Compound, Space group, System, Theory, Remark, Result
Pb4H6Cl10Si4, P-1, -, rVV10, without LO-TO splitting, highest zone-center phonon 1689 cm⁻¹
Nb3Co4Ge4, Immm, on the lattice of Hf3Co4Ge4, BEEF-vdW, -, theoretical band gap 0.00 eV
Ti2CoNiSi2, R3m, +1% biaxial strain in the (0001) plane, PET-OMAD-S (machine-learned potential), -, volume 14.4 Å³ per atom
Ta4W5, P-3m1, -, SCAN, -, volume 16.3 Å³ per atom